DFT results

DFT (r2SCAN) gives an O atom (bonded to 3 Ga; 2.89 Å from the defect) at an O vacancy holding one H (charge +1; as H on metal; the missing O was bonded to 3 Ga; nearest metals Ga at 1.9 Å, Ga at 2.2 Å, Ga at 2.2 Å, Ga at 3.2 Å and Ga at 3.4 Å) in amorphous Ga2O3 (remark: such values missed their lab check; a learned potential made the glass) a quadrupole coupling C_Q of ¹⁷O of 5.65 MHz and a field-gradient asymmetry η of 0.15. ωB97M-V/SMD//B3LYP-D4 predicts that the rupture of the Si–N linkage upon H2F3⁻ attack on Si(NHSiH3)(NH2)2–NHSiH3 (a molecular model of silicon nitride) in aqueous media (3 additional explicit water molecules, 1 M etchant, associative mechanism) (remark: this method missed its lab check; the change with temperature is unreliable; probably overstates the barrier, as another protonated group would leave first; ωB97M-V's Si-N barriers are far below those from measured etch rates) has a Gibbs energy barrier at 80 °C (largest rise from the reactants or any minimum reached first) of 42.5 kJ/mol and a log10 of the Eyring rate per bond in s⁻¹ (80 °C, 1 mol/L of etchant) of 6.6. hybrid DFT (HSE06) predicts that the Ca(Hf)–N(O) pair in monoclinic HfO2 (charge -2, spin 1/2, on the O site with 4 Hf at a mean 2.20 Å, about C1 symmetry, nucleus: O with 2 Hf at 1.96 to 2.04 Å and 1 Ca at 2.21 Å, 2.69 Å from the atom with the most spin) has an isotropic ¹⁷O hyperfine coupling a of -10.4 MHz, an axial ¹⁷O hyperfine coupling b (A∥ = a + 2b) of -4.54 MHz, a quadrupole coupling eQVzz/h of ¹⁷O of -0.99 MHz, a field-gradient asymmetry η of 0.57, a net spin on the atom (in its Voronoi cell) of 0.025 electrons and a net s spin on the atom (in its PAW sphere) of 0.001 electrons. r²SCAN+rVV10 predicts that the band of the umbrella of CH3 bonded to Si (2 modes per cell) at the reacting site after the step SiMe3(NMe2) → SiMe3* + NMe2* on adsorbate-free β-Si3N4(0001) surface (cell area 1.5 nm²) (remark: such values missed their lab check in r2SCAN+rVV10; the product may have lower forms) has a harmonic wavenumber of the band's lowest mode of 1271 cm-1, a harmonic wavenumber of the band's highest mode of 1286 cm-1, a harmonic wavenumber (as seen by a field normal to the surface) of 1286 cm-1 and a harmonic wavenumber (as seen by a field parallel to the surface) of 1273 cm-1. r²SCAN+rVV10 predicts that the reaction C2H5* + H* → C2H6(g) (recombinative desorption) at two bonded surface atoms (Ga-C2H5 and As-H) on otherwise clean GaAs(111)A 2×2 surface (1.66 nm² surface cell) (remark: not checked against measurements) has a reaction energy (to the separated products) of -0.39 eV, a reaction energy (to the adsorbed products, before desorption) of -0.63 eV and a desorption energy of the gaseous product of 0.24 eV. ωB97M-V/SMD//B3LYP-D4 predicts that Zr(OH)3–OZr(OH)3 + H2O (aqueous Zr–O cleavage assisted by NH3, ZrO2 cluster model) (reactants plus 3 explicit H2O, etchant conc. 1 M, hydrolysis route) (remark: this method missed its lab check; rough, as its top isn't a saddle; the metal has fewer neighbors than in many solids, so may react far more easily than its film; the metal may hold too few waters; ωB97M-V's barriers on metals are below measured ones; forms with a further bridge, which can be much lower, were left out) has a continuum solvation part of the Gibbs energy barrier at 25 °C of -1.2 kJ/mol, a zero-point part of the Gibbs energy barrier at 25 °C of 1.5 kJ/mol, a thermal enthalpy part of the Gibbs energy barrier at 25 °C of 0.6 kJ/mol and an entropic (-TΔS) part of the Gibbs energy barrier at 25 °C of -2.7 kJ/mol. HSE06-D3(BJ) on r²SCAN+rVV10 geometries predicts that a bilayer of GaSe-type GaInS2 (S-In-Ga-S from the bottom) on HfSe2 in AbC BaaB stacking (site letters run upward, cations lowercase and anions uppercase, layers constrained to equal in-plane lattice constants) (remark: not checked against measurements; sensitive to the layer spacing, which this method didn't relax) has an energy relative to AbC AccA stacking of 15.63 meV per unit cell. HISS predicts that O_i in amorphous InGaZnO4 generated with a cooling rate of 270 K/ps (at a site where it rests at charge 0 as a peroxide ion, with O bonded to Zn at 2.01 Å, Zn at 2.05 Å, In at 2.34 Å, and O bonded to Zn at 2.06 Å, Ga at 2.14 Å, Fermi level at the conduction band minimum, against ½O2) (remark: a learned potential made the glass; not checked against measurements, and a related check on crystals missed; a single hole may be bound too weakly; one site in one model; a lower form of another sort isn't counted) has a formation energy (charge -1) of -0.29 eV. HSE06 on r²SCAN+rVV10 geometries gives tetragonal (P42/nmc) HfO2 with La on 12.5% of the cation sites, Si on 6.25% of the cation sites and compensating vacancies on 3.12% of the O sites (stress-free, one quasi-random Hf26La4Si2O62 cell) (remark: not checked against measurements; the tetragonal cell is distorted, and is tetragonal only on average) a computed band gap (counting any defect levels) of 5.8 eV. DFT (r2SCAN) gives the C interstitial near the Al2O3/4H-SiC(0001) interface (Al2O3/4H-SiC interface #2 (C-face, (000-1)), 1.7 Å on the amorphous Al2O3 side, neighbours 1 Al + 2 O for q = 0 and 2 Al + 1 O for q = -4) (remark: one site in one model; includes a wider rearrangement of the stack; its rebonding leaves an atom further out short of a bond; involves a charge that breaks a bond of the interface's own; the defect moves or rebonds away from this site; not converged with the cell's size; the same calculation in HSE06 missed its lab check) an effective correlation energy U (charge -1) of 0.29 eV and an effective correlation energy U (charge -2) of 1.53 eV. r²SCAN+rVV10 predicts that the etch step (*O)SiF3 + CF2(g) → SiF3-CF2-*O (CF2 inserting into the Si-O back bond; once the site has reacted with 2 HF) on SiO2 (amorphous, F coverage 4.1 nm⁻²) (initial-state d(Si–F) = 1.56, 1.57, 1.57 Å, d(Si–O) = 1.60 Å, broken bond 1.60 Å, 1.45 nm² surface cell) (remark: this method missed its lab check on barriers; one patch of a glass that a learned potential made; one site of one small amorphous model; the surface is metastable, as it has a lower form) has an activation barrier (from the adsorbed state) of 0.71 eV, a transition-state energy (relative to the separated reactants) of 0.41 eV, a reverse barrier of 0.97 eV and an overall barrier (largest rise from any state to a later one) of 0.71 eV. DFT (r2SCAN) gives interstitial K in amorphous MoN (largest interstitial voids as initial sites, relaxed, arithmetic mean over sites) (remark: a learned potential made the glass) a Bader charge of K (at the easiest hop's saddle) of 0.69 e, a Bader volume of K (at the easiest hop's saddle) of 14.5 Å³, a magnetic moment of K (at the easiest hop's saddle) of 0 μB and a distance from K to its nearest atom (at the easiest hop's saddle) of 2.35 Å. r²SCAN+rVV10 gives the reaction Ga(NMe3)* + NMe3(g) → Ga(NMe3)2* at a top Ga atom (originally bonded to 5 F) on GaF3(01-12) at its fivefold site (2.01 nm² cell) (remark: not checked against measurements; a state may be metastable) a reaction energy of the ligand's uptake of 0.77 eV. hybrid DFT (HSE06) predicts that the Ti(Al)–Zn(Al) pair in aluminum nitride AlN (charge -1, spin 1/2, about Cs symmetry, nucleus: Al with 4 N at 1.85 to 1.90 Å, 3.19 Å from the atom with the most spin, mean of 2 alike) has a net spin on the atom (in its Voronoi cell) of 0.004 electrons, a net s spin on the atom (in its PAW sphere) of 0.001 electrons and a net p spin on the atom (in its PAW sphere) of 0.002 electrons. r²SCAN-D4//ωB97X-D3(BJ) predicts that the gas-phase proton-transfer reaction Mo(NH2)F5 + NH3 → Mo(NH2)2F4 + HF (remark: the same calculation in ωB97M-V missed its lab check on activation energies; the saddle lies below the separated products) has an activation enthalpy at 298 K (from separated reactants, singlet path) of 35.4 kJ/mol. rev-vdW-DF2 predicts that CO2 adsorbed on Ni/Si-terminated NiSi(111) precovered with 8.6 CO per nm² (1.16 nm² cell) (remark: the layer rearranges into a higher form than its reference, and a lower one may exist) has a shortest bond from adsorbate O to surface Si of 1.70 Å, a shortest bond from adsorbate C to surface Si of 2.00 Å and a longest O-C bond length within the adsorbate of 1.38 Å. rev-vdW-DF2 predicts that an ordered monolayer of the carboxylic acid C13H26O2 (R-COOH → RCOO* + ½ H2, R = dodecyl) on uncoated NiAl(110) substrate (remark: this kind of calculation missed its lab check) has a packing density with the lowest energy per molecule (out of 3.46 and 4.33) of 4.33 molecules/nm². hybrid DFT (HSE06) gives the Mn(Ga)–O(N) pair in gallium nitride GaN (charge +1, spin 2, about Cs symmetry, nucleus: Ga with 4 N at 1.93 to 1.95 Å, 3.23 Å from the atom with the most spin, mean of 2 alike) (remark: the isotropic part lacks core polarization) a principal ⁶⁹Ga hyperfine value (smallest in size) of 13.8 MHz, a principal ⁶⁹Ga hyperfine value (middle in size) of 14.6 MHz and a principal ⁶⁹Ga hyperfine value (largest in size) of 17.6 MHz. r²SCAN on HSE06 geometries gives Sb on Ge's site next to a vacancy of Ge in diamond-cubic Ge (Fd-3m) (at the measured lattice, charge -2, spin 1/2, about Cs symmetry, nucleus: Ge with 4 Ge at 2.45 to 2.49 Å, 4.3 Å from the atom with the most spin, mean of 2 alike) (remark: probably depends on the cell's size) a net spin on the atom (in its Voronoi cell) of 0.033 electrons. DFT (r2SCAN) gives a Hf atom (bonded to 1 H at 1.98 Å and 6 O at 2.06 to 2.29 Å; bonded to the added H; 2.7 Å into the monoclinic HfO2(010) from the electrode's outer plane) at interstitial H (1.6 Å into the monoclinic HfO2(010) from the electrode's outer plane) in a stack of monoclinic HfO2(010) between Mo(110) electrodes with 5.6 more O per nm² (remark: one small model of the interface) a Bader charge of Hf (ground state) of 2.58 e and a gain of electrons on the atom with a core hole (in the bands within about 1 eV of the Fermi level) of 0.33. PW6B95-D3(BJ)//ωB97X-D3(BJ) predicts that the complex formed between SnCl2 and CH3 prior to the gas-phase abstraction yielding SnCl and CH3Cl (spin doublet) (remark: not checked against measurements) has an enthalpy at 298 K relative to the separated reactants of -88.1 kJ/mol. rev-vdW-DF2//r²SCAN+rVV10 predicts that a neutral Ca atom on Ga's site in clean Ga-adatom GaN(000-1)-(2×2) surface (1.05 nm² surface cell) (remark: r2SCAN+rVV10 missed its lab check; the polar slab has an unscreened field) has a segregation energy from the sixth atomic layer to an adatom's place (negative if favourable) of -4.07 eV, a segregation energy from the sixth atomic layer to the second atomic layer (negative if favourable) of -2.42 eV and a segregation energy from the sixth atomic layer to the fourth atomic layer (negative if favourable) of -0.17 eV. r²SCAN on r²SCAN+rVV10 geometries predicts that a C atom (in C7H11NZr; bonded to 3 H and N; one of 2 alike) of the adsorbed product of the step O-H* + O-Zr(C5H5)(NMe2)2* → (O)2Zr(C5H5)(NMe2)* + HNMe2 (earlier: ZrCp(NMe2)3 binds at O-H and loses NMe2 as HNMe2) on hydroxylated α-Al2O3(0001) (15.3 bridging OH/nm²) (0.73 nm⁻² coverage) (remark: the product may have lower forms) has a Bader charge of C (ground state) of 0.35 e, a Bader charge of C (with the core hole, counting its charge) of -0.75 e, an adsorbate's gain of Bader electrons with the core hole (which overstates the charge transfer) of 0.14 and a range of the initial-state C 1s shifts over the like atoms (highest less lowest) of 0.24 eV. DFT (r2SCAN) gives Cu on Al's site at the Al core of the 30° Shockley partial in AlSb (F-43m) (Burgers vector 1/6⟨112⟩, line along ⟨110⟩, glide plane (111), core structure: glide set, with its core atoms paired along the line, one defect per 17.5 Å of line) a distance from Cu to its nearest atom (at the core, charge 0) of 2.50 Å, a Löwdin charge of Cu (at the core, charge 0) of 0.67 e, a distance of its best site from the core's centre (charge 0) of 0.6 Å and an excess Voronoi volume of its best site in the clean core (charge 0) of -3.7 %. LAK on r²SCAN geometries gives a Zn atom (bonded to 5 O at 1.99 to 2.47 Å) in Ga-Zn-O in the amorphous phase (Ga:Zn at. ratio 1:1) (quenched, defect-free, sample ID 7) (remark: such values missed their lab check; a learned potential made the glass) a quadrupole coupling C_Q of ⁶⁷Zn of -20.9 MHz. DFT (r2SCAN) gives the (01-12) surface of intermetallic IrAl3 (P63/mmc) (Na3As-type structure, 16.0 Å slab, relaxed in the 1×1 cell, cut between atomic planes 0.89 Å apart, with Ir and Al outermost on both sides, for the outermost Al atom) an outward displacement from the bulk site of -0.14 Å, a lateral displacement from the bulk site of 0.40 Å, a Bader charge of 1.51 e and a shortest Al-Ir distance of 2.615 Å. rev-vdW-DF2 predicts that MoOI on the Si-terminated (110) surface of Mo5Si3 (remark: this method missed its lab check) has an adsorption energy (negative if bound) of -5.50 eV and a formation energy (against Mo(s), HI(g), H2O(g) and H2(g)) of -2.07 eV. hybrid DFT (HSE06) gives the Si(Hf)–Si(Hf) pair in hafnium zirconium oxide HfZrO4 (Pc) (polar orthorhombic phase, Hf and Zr in alternate (001) planes, charge +1, spin 1/2, about C1 symmetry, nucleus: Si with 5 O at 1.68 to 1.81 Å, part of the defect, 1.81 Å from the atom with the most spin) (remark: a lower, rearranged state exists; the isotropic part lacks core polarization) a principal ²⁹Si hyperfine value (smallest in size) of 31.4 MHz, a principal ²⁹Si hyperfine value (middle in size) of 32.4 MHz and a principal ²⁹Si hyperfine value (largest in size) of 33.3 MHz. HSE06 ΔSCF on r²SCAN geometries predicts that In on P's site in zinc-blende InP (F-43m) (charge +4, atom: In with 3 P at 2.87 to 2.88 Å and 6 In at 3.07 to 3.57 Å, part of the defect) (remark: such values missed their lab check, which had only other elements; one k-point can split like atoms by about 0.3 eV) has a core-level In 3d binding-energy shift (relative to the perfect crystal) of 1.77 eV. DFT (PBEsol) gives polar orthorhombic (Pca21) Hf0.5Zr0.5O2 with Sr on 3.12% of the cation sites and W on 3.12% of the cation sites (stress-free, one quasi-random Hf15Zr15SrWO64 cell, uniform polarization reversal through the tetragonal structure) (remark: not checked against measurements) an energy of the reversed state relative to the start, with the dopants left in place of -4.6 meV per formula unit and a spontaneous polarization (half the charge switched along c) of 53.1 μC/cm². LAK on r²SCAN geometries gives a Zn atom (bonded to 4 O at 1.96 to 2.06 Å) in amorphous Ga-Zn oxide (Ga:Zn = 1:5) (defect-free, quenched sample 3) (remark: such values missed their lab check; a learned potential made the glass) a quadrupole coupling C_Q of ⁶⁷Zn of -19.4 MHz. PBE0-D3(BJ)//ωB97X-D3(BJ) gives the gas-phase dissociative electron attachment e⁻ + LaH(NMe2)2 → LaH(NMe2) + NMe2⁻ (remark: not checked against measurements) a thermochemical threshold energy at 0 K of 3.05 eV.